ωB97M-V//ωB97X-D3(BJ) gives the electron-induced cleavage of a free ZrCl4(NH3) molecule into neutral ZrCl4, the NH3⁺ fragment ion and 2 outgoing electrons (remark: not checked against measurements) a 0 K thermochemical limit for the reaction of 11.07 eV.
HSE06-D3(BJ)//r2SCAN+rVV10 gives the reaction Sc* + 3 F* + HBr(g) → Sc vacancy + ScF2Br(g) + HF(g) at a top Sc atom (originally bonded to 5 F) on ScF3(100) at its fivefold site (1.62 nm² cell) (remark: r2SCAN+rVV10 missed its lab check on which materials etch; the vacancy's form may be peculiar to r2SCAN+rVV10) an energy of the overall reaction per atom removed of 5.83 eV.
r2SCAN+rVV10 predicts that a coherent epitaxial Pd layer on clean TaC(100) (2-layer film) has a work function, φ of 5.12 eV, a shortest distance between the first layer and substrate C atoms of 2.01 Å, a net atomic charge from Bader analysis, per first-layer atom of -0.16 e, a magnitude of the topmost atomic layer's Hirshfeld magnetic moment per atom (spin only) of 0.00 Bohr magnetons and a d-band center (ε_d) of the topmost layer relative to E_F of -1.33 eV.
scalar-relativistic CCSD(T) predicts that a free pair of neutral sulfur and cobalt atoms (lowest-energy state found, with respect to the isolated atoms) (remark: not checked against measurements) has an interaction energy ΔE_int at 0.2 Å of 8243.0 eV, an interaction energy ΔE_int at 0.25 Å of 5187.8 eV, an interaction energy ΔE_int at 0.3 Å of 3389.4 eV, an interaction energy ΔE_int at 0.4 Å of 1592.4 eV, an interaction energy ΔE_int at 0.45 Å of 1136.7 eV and an interaction energy ΔE_int at 0.5 Å of 836.8 eV.
harmonic transition-state theory on optB88-vdW//rev-vdW-DF2 gives the reaction NO* → N* + O* on Si-terminated ZrSi2(021) (axes c < a < b) (remark: the same calculation in rev-vdW-DF2 missed its lab check on barriers; no saddle was found on the path) a log10 of the reverse reaction rate per site in s⁻¹ at unit coverages and 300 °C of -17.3.
DD-RSH-CAM predicts that As on the Te site (As_Te) in zinc telluride (F-43m, cubic) (remark: this charge state isn't settled) has a r_min(As–Zn), charge state q = 0 of 2.40 Å and an off-center distance of the As dopant, charge state 0 of 0.03 Å.
r2SCAN with HSE06 band edges predicts that Bi on the La site (Bi_La) in A-type lanthana (remark: a further charge may be stable) has a highest stable charge state of 0.00 e and a lowest value of q among the stable charge states of -4 e.
ωB97X-D3(BJ) predicts that an intermediate minimum on the potential energy surface for the gas-phase ligand exchange ZnCl2 + Al(C2H5)3 → Zn(C2H5)Cl + Al(C2H5)2Cl (S = 0, new bonds formed and old bonds not yet broken) has a length of the Zn–Cl bond that is cleaved in the reaction of 2.33 Å, a Mayer bond order (MBO) of the Zn–Cl bond cleaved during the reaction of 0.59, a length of the Al–C bond that is cleaved in the reaction of 2.22 Å, a Mayer bond order (MBO) of the Al–C bond cleaved during the reaction of 0.43, a Zn–C separation for the bond created by the reaction of 2.08 Å and a Mayer bond order for the zinc–carbon bond established in the course of the reaction of 0.67.
ωB97M-V//r2SCAN+rVV10 with a CCSD(T) cluster correction gives the etch step (*CH2)(*O)2SiF + HCl(g) → (*O)2SiClF + *CH3 (HCl breaking the Si-C back bond; CH2 in place of one of the site's O neighbours) on silanol-terminated alpha-cristobalite SiO2 (101) surface, 4.9 OH nm⁻², all single silanols (1.63 nm^2 surface supercell) (remark: not checked against measurements) an adsorption energy of the unreacted molecule (negative = exothermic) of -0.43 eV and a reaction energy relative to the separated reactants of 0.24 eV.
hybrid DFT (HSE06) gives an interstitially incorporated O2 molecule in amorphous indium-gallium oxide (In:Ga molar ratio of 1:2) (next to a cavity, relaxed structure at charge 0: triplet O2 bound to In through one O at 2.61 Å, second O not metal-bound) (remark: a learned potential made the glass; not checked against measurements, and a related check on crystals missed; one site in one model) a (0/-2) charge transition level below the CBM of 0.68 eV, a (0/-1) charge transition level below the CBM of 0.78 eV and a (-1/-2) charge transition level below the CBM of 0.59 eV.
ωB97M-V/SMD//B3LYP-D4 gives the second transition state (TS2) in the mechanism by which H3PO4 cleaves the Ga–As bond of Ga(OH)2(H2O)-AsH2 (a cluster representing GaAs) in water (no further explicit waters, etchant at 1 mol/L, a path on which the metal first binds the new group; at this point: 3 H transfers) a Ga-As Wiberg bond order (bond to the leaving group) of 0.81, an intrinsic atomic orbital (IAO) charge on the Ga center of 1.15 e and an IAO-derived partial atomic charge on the As being displaced of 0.12 e.
RPBE predicts that a 6-atom Rh cluster on Cu(100) (lowest form found, unreacted with the surface) (remark: the same calculation in r2SCAN+rVV10 missed its lab check) has a cluster binding energy per atom vs. separated adatoms on the surface (positive = bound) of 0.67 eV, a dissociation energy for loss of one atom as an isolated adatom of 1.29 eV, a formation energy per atom with respect to bulk metal of 0.77 eV, a binding energy per atom relative to free atoms (positive = bound) of 4.22 eV and an energy to split into supported clusters of 3 and 3 atoms of 1.51 eV.
DFT (r2SCAN) predicts that glide on (111) with slip vector 1/2[1-10] in gallium antimonide (F-43m, cubic) (shuffle-type slip, 2×10²⁰ e⁻/cm³ of free carriers) (remark: not checked against measurements) has an unstable SFE with both in-plane and out-of-plane relaxation of 933 mJ/m² and a fractional slip displacement at the energy maximum, with lateral as well as normal relaxation of 0.5.
HSE06-D3(BJ)//r2SCAN+rVV10 predicts that the reaction RuCpEt(CO)2 → Ru(C5H5)Et(CO)* + CO (RuCpEt(CO)2 = dicarbonyl(cyclopentadienyl)(ethyl)ruthenium) at a full inhibitor layer of acetic acid (bound by AcOH + NH2* → C2H3O2* + NH3; 4.3 per nm²), less one molecule per cell, on amorphous Si3N4 with surface densities of 4.3 NH2 and 4.3 NH per nm² (simulation cell cross-section 1.16 nm²) (remark: not checked against measurements; its edge-sharing tetrahedra may be unusually reactive; one patch of a glass that a learned potential made; the separated products may be too high; the slab has a lower form) has an E(separated products) − E(separated reactants) of 1.14 eV.
r2SCAN+rVV10 predicts that Cl2 adsorbed on Si(100)-(2×1), with one F on each dimer atom (coverage 0.85 per nm², intact) (remark: at best metastable, as a reacted form is lower in r2SCAN+rVV10) has a d_min(Cl_ads···F_surf), nonbonded of 3.12 Å and a largest-magnitude change in Cl-Cl bond length on adsorption (signed) of -0.001 Å.
LC-ωPBE gives a Si dangling bond (backed by two Si and one O) near the interface of HfSiO4 on Si(001) (0.6 Å into the Si from interface 2, the lower (001) face of Si against HfSiO4, total charge 0, reaction: Si• + H2O → Si-OH + H) (remark: one path at one site in one model; the bonds that change differ from those named; the released atom ends up bonded, not free; the products have a lower arrangement; not checked against measurements) an E_TS − E_FS of 0.90 eV.
LC-ωPBE-D3(BJ)/SMD//B3LYP-D4 with no outer waters predicts that the aqueous conversion of [In(NH3)2(H2O)4]³⁺ (octahedral, singlet) to [In(NH3)2(H2O)5]³⁺ (pentagonal bipyramidal, singlet) (water in the balanced reaction taken as liquid) (remark: not checked against measurements) has a standard Gibbs energy difference (products − reactants) at 25 °C of 16.8 kJ mol⁻¹.
r2SCAN+rVV10 predicts that TiO2 in the anatase structure with Ti-site substitution of 1 Hf per 16 f.u. (SG P-4m2, σ_ij = 0) (remark: not checked against measurements) has a smallest unit-cell parameter of 3.788 Å, a second-largest lattice parameter of 3.788 Å, a length of the longest unit-cell vector of 9.601 Å, a formula-unit volume of 34.44 Å^3 and a maximum atomic displacement from ideal positions of 0.10 Å.
PBEsol (partly with r2SCAN force constants) + T-matrix and Boltzmann transport gives Sr on the Al site (Sr_Al) in α-aluminum oxide (R-3c, rhombohedral) (off-centre Sr configuration, q = -1, n_def = 1 × 10^20 cm^-3, phonon–electron scattering omitted, directional avg.) (remark: the same calculation in r2SCAN missed its lab check on dopants that give free carriers; the defect's scattering is probably a little low) a drop in κ_lat at room temperature of 29 % and a defect contribution to the thermal resistivity at room temperature of 11 m K/kW.
r2SCAN + T-matrix and Boltzmann transport gives a vacancy on the Ga sublattice of zinc-blende gallium phosphide (defect charge -3, carrier-phonon scattering not included) (remark: this method missed its lab check on dopants that give free carriers; the defect's scattering is probably a little low; the change in the bonds probably reaches beyond the atoms calculated; a lower structure may have been missed; this charge state may not be the stable one) a κ_ph (T = 300 K, n_def = 1 × 10¹⁷ cm⁻³) of 103 W/m-K, a k_L (300 K, defect conc. 1e18 cm⁻³) of 99.1 W/m-K, a κ_ph (T = 300 K, n_def = 1 × 10¹⁹ cm⁻³) of 74.1 W/m-K, a k_ph (300 K, defect conc. 1e20 cm⁻³) of 32.2 W/m-K and a lattice part of the thermal conductivity at room temperature with 1 × 10²¹ defects per cm³ of 11.4 W/m-K.
HISS predicts that a Se vacancy near the interface of amorphous HfO2 on monolayer WSe2 (1L-WSe2 side of interface 1, defect-interface separation 1.6 Å) (remark: one site in one model; the same calculation in HSE06 missed its lab check) has a (0/-1) charge transition level above the VBM of monolayer WSe2 of 1.04 eV and a (-1/-2) charge transition level above the VBM of monolayer WSe2 of 1.73 eV.
harmonic transition-state theory on r2SCAN+rVV10//rev-vdW-DF2 gives the reaction Al(CH3)2Br* → Al(CH3)2* + Br* on Mo(111) (remark: the same calculation in rev-vdW-DF2 missed its lab check on barriers) a log10 of the rate constant of the forward reaction in s⁻¹ at 200 °C of 9.8, a log10 of the rate constant of the forward reaction in s⁻¹ at 300 °C of 10.3, a log10 of the rate constant of the forward reaction in s⁻¹ at 400 °C of 10.6, a log10 of the reverse reaction rate per site in s⁻¹ at unit coverages and 300 °C of 7.2 and a log10 of the reaction probability per gas-surface collision at 300 °C of 0.0.
DFT (r2SCAN) gives an O atom (bonded to 1 In and 2 Ga; 3.05 Å from the defect) at an O vacancy (charge +2; the missing O was bonded to 3 In and 1 Ga; nearest metals In at 2.1 Å, Ga at 2.1 Å, In at 2.4 Å, In at 2.7 Å and Ga at 3.1 Å) in amorphous In-Ga-O with In:Ga = 2:1 (remark: such values missed their lab check; a learned potential made the glass) a ¹⁷O quadrupole coupling constant (C_Q) of 3.99 MHz and an asymmetry parameter η of the electric field gradient tensor of 0.44.
r2SCAN+rVV10 gives a surface In atom (bonded to 4 O and 2 F; 1.2 Å below the surface's top heavy atom; one of 3 alike) of surface-fluorinated bixbyite In2O3(111) (3.4 F_br/nm²) a minimum In–O bond length of 2.08 Å, a longest In–O bond length of 2.28 Å, a minimum In–F bond length of 2.20 Å and a longest In–F bond length of 2.29 Å.
r2SCAN+rVV10 predicts that an isolated slab with 6 metal-atom layers built from bulk P21/c Hf0.5Zr0.5O2 in the (100) orientation (layered order with Hf and Zr each on every other plane, no surface passivation) (remark: not checked against measurements) has a mean nearest-neighbor cation–anion distance in cation layer 1 from the surface (two-face average) of 2.078 Å, a mean nearest-neighbor cation–anion distance in cation layer 2 from the surface (two-face average) of 2.130 Å and a mean nearest-neighbor cation–anion distance in cation layer 3 from the surface (two-face average) of 2.135 Å.
PBE0-D3(BJ) on r2SCAN+rVV10 geometries predicts that the reaction B-C + H2O → B-OH + H-C of one molecule with one B-C bond in amorphous Si28B24N54C8H10 cell representing SiBCN with 8 at.% H (for a single B–C bond of 1.61 Å chosen as representative, the attacked B having 2 N and 1 C nearest neighbours and the leaving C having 1 B and 3 Si, at 102°, 110° and 132° to the bond) (remark: the glass is a bond-switching model; this glass's gap and easiest reactions may be those of defects) has a calculated E_LUMO − E_HOMO at Γ for the starting cell without the molecule of 4.30 eV, a calculated cell bandgap at the Γ point with the molecule adjacent, prior to reaction of 4.30 eV and a calculated E_g (supercell, Γ, product state) of 4.31 eV.
detailed balance with unit sticking on optB88-vdW//rev-vdW-DF2 predicts that CH3C(CH2)NH2 adsorbed on Ni-terminated δ-Ni2Si(100) (axes b < a < c) (remark: the same calculation in rev-vdW-DF2 missed its lab check on binding energies) has a log₁₀ of the desorption rate coefficient in s⁻¹ at 200 °C of -0.6, a log₁₀ of the desorption rate coefficient in s⁻¹ at 300 °C of 2.6 and a log₁₀ of the desorption rate coefficient in s⁻¹ at 400 °C of 4.9.
transition-state theory on rev-vdW-DF2//r2SCAN+rVV10 predicts that bis(cyclopentadienyl)cobalt adsorbed on a full inhibitor layer of bis(dimethylamino)dimethylsilane (bound by SiMe2(NMe2)2 → SiC6H17N2* + ½ H2; 0.7 per nm²) on bare Co(0001) (1.47 nm² cell, gas at 10 Pa) (remark: not checked against measurements; with estimated vibrations) has a base-10 logarithm of the equilibrium fractional coverage of the intact adsorbate at 250 °C, without reactions of -3.3.
r2SCAN + T-matrix and Boltzmann transport predicts that Li on the Hf site (Li_Hf) in monoclinic hafnia (P2_1/c, monoclinic) (charge state -3, free-carrier scattering neglected, defect concentration 1×10²⁰ cm⁻³, lattice parameters a < b < c) (remark: this method missed its lab check on dopants that give free carriers; the defect's scattering is probably a little low; the host's anharmonic force constants fit less well than usual; rough, as an atom is too loosely held to be harmonic) has a lattice thermal conductivity along the a axis at room temperature of 9.41 W/m-K, a b-axis lattice thermal conductivity κ_lat at room temperature of 10.4 W/m-K and a lattice thermal conductivity κ_L along c* at room temperature of 8.19 W/m-K.
RPBE predicts that C on Si's site in TiSi2 (Fddd) (with a the shortest axis and c the longest) (remark: not checked against measurements) has a formation energy relative to the most stable C site in the extreme Ti-rich limit, where a native defect has zero formation energy of 0.30 eV, a formation energy relative to the most stable C site in the extreme Si-rich limit, where a native defect has zero formation energy of 1.99 eV and a ΔE_f relative to the most stable C site (midpoint chemical potentials) of 1.14 eV.
r2SCAN+rVV10 predicts that PH3 adsorbed on bare Pd(111) (coverage 0.95 per nm², intact) (remark: this method missed its lab check) has a ΔE_ads (negative means binding) of -1.96 eV.
PBE0-D3(BJ)/SMD//B3LYP-D4 predicts that aqueous-phase Si–N bond breaking by HF in silicon nitride modeled by the Si(NHSiH3)(NH2)2-NHSiH3 cluster (extra explicit waters: 3, etchant: 1 M, mechanism: associative) (remark: this method missed its lab check; the change with temperature is unreliable; probably overstates the barrier, as another protonated group would leave first; ωB97M-V's Si-N barriers are far below those from measured etch rates) has a common logarithm of the transition-state theory (TST) rate per bond per second in 1 molar etchant at 80 °C of 3.9.